| Crystal | Method | Remark | Result |
|---|---|---|---|
| CaZrO3 (001) on CdTe (110) | r2SCAN+rVV10 | - | work of separation 0.501 J/m²; shortest distance across 2.23 Å; interface dipole -0.751 eV |
| TiAl (101) on CaZnF4 (112) | r2SCAN+rVV10 | this method failed a lab check: work of separation | work of separation 1.31 J/m² |